DFT results

β-silicon carbide, iron replacing carbon, uncharged, Fe shifted off its lattice site, akin to an interstitial next to a vacancy, 1E20 defects per cm³ by r2SCAN + T-matrix and Boltzmann transport (remark: this method missed its lab check; may not be converged in the phonon mesh) => lattice thermal conductivity at 300 K with defect scattering from the mass difference only 276 W/m-K, LTC at 300 K with the defect modelled solely by changes in interatomic force constants 219 W/m-K